Compound; Case; Functional; Remark; Result
MoO2Br2* → MoO2Br* + Br* on the Si-terminated Mo5Si3(110) surface; -; rev-vdW-DF2; "the barrier may be too low, as DFT didn't follow the whole path; it probably has a faster way to split"; "Mo-Br separation at the saddle point for the dissociating bond 3.34 Å; imaginary frequency of the transition state (magnitude, rigid slab) 24 1/cm; Bader charge on the adsorbate in the transition state (net) -1.93 e; ΔZPE‡ (forward) -0.04 eV"
α-cristobalite SiO2(101) with 4.9 single silanols per nm²; "band of the bend of OH bonded to Si (mixed with the rock of CH3 bonded to Si; Si-O stretch of OH bonded to Si; 2 modes per cell) at the reacting site after the step O-H* + SiMe3(NMe2) → O-SiMe3* + HNMe2, 1.6 nm² cell"; rev-vdW-DF2; "such values missed their lab check in r2SCAN+rVV10; the product may have lower forms"; intensity-weighted centroid of the harmonic frequencies 876 1/cm
the reactant complex of the gas-phase protolysis HfCl4 + CH3SH → Hf(CH3S)Cl3 + HCl; singlet; PBE0-D3(BJ)//ωB97X-D3(BJ); not checked against measurements; relative enthalpy at 298 K (vs. separated reactants) -59.5 kJ/mol
additional magnesium atom in the amorphous Zn2SiO4 matrix; charge state q = +2, electron chemical potential at midgap, average over the cells' most stable sites; r2SCAN+rVV10 on r2SCAN geometries; "not checked against measurements; a learned potential made the glass"; "solution energy relative to bulk Mg -4.31 eV; E_sol vs. isolated Mg atom -6.12 eV"
additional iridium atom in the amorphous MgAl2O4 matrix; Fermi energy at midgap; HSE06 on r2SCAN geometries; "not checked against measurements; a learned potential made the glass"; ground-state charge state 1 e
zircon-type HfSiO4; Ge atom occupying a Hf lattice site (Ge_Hf), total magnetic moment 0 μB for q = 0 and 1 μB for q = -1; HSE06 + one-dimensional multiphonon theory; "one charge is never the lowest (negative U); from an extrapolated curve; such values missed their lab check badly, and real capture can be far faster"; "direct nonradiative multiphonon electron capture cross section at room temperature, initial charge state 0 2.7e-18 cm²; direct nonradiative multiphonon electron capture cross section at T = 150 K, initial charge state 0 7.2e-19 cm²; direct nonradiative multiphonon electron capture cross section at T = 450 K, initial charge state 0 8.9e-18 cm²; electron capture coefficient Cn at room temperature by direct multiphonon capture, initial charge state 0 1.3e-11 cm³/s; local Arrhenius activation energy of the electron-capture cross-section σn at about 300 K, trap charge 0 before capture 0.07 eV"
the reaction Ru(cymene)(chd)* → Ru(cymene)* + chd* on Ru(10-15) precovered with 0.6 cymene per nm²; 1.69 nm² cell, chd: 1,3-cyclohexadiene, cymene: p-cymene; harmonic transition-state theory on RPBE//rev-vdW-DF2; "an adsorbate's ring lies on the surface, and has nearly left its metal; it may split as it lands; the barrier may be far too high, as the path may not begin at the reactant's lowest pose; the layer rearranges into a higher form than its reference, and a lower one may exist; close to its periodic image, so may depend on the cell's size; the search may have missed a lower arrangement of the layer; may be too fast, as any rise to the separated fragments isn't counted"; "log10(k1/s⁻¹), forward step, T = 200 °C 1.9; log10(k1/s⁻¹), forward step, T = 300 °C 3.9; log10(k1/s⁻¹), forward step, T = 400 °C 5.4"
amorphous In-Ga-Zn-O (In:Ga:Zn = 2:1:3); "O atom (bonded to 3 In; 2.99 Å from the defect) at an O vacancy with one H 3.7 Å away (charge +1; as H on metal; the missing O was bonded to 3 In and 2 Zn; the metals nearest to the vacant site are Zn at 2.2 Å, In at 2.2 Å, In at 2.3 Å, In at 2.5 Å and Zn at 2.5 Å)"; HSE06 on r2SCAN geometries; "such values missed their lab check; a learned potential made the glass"; ¹⁷O quadrupolar coupling constant C_Q 5.64 MHz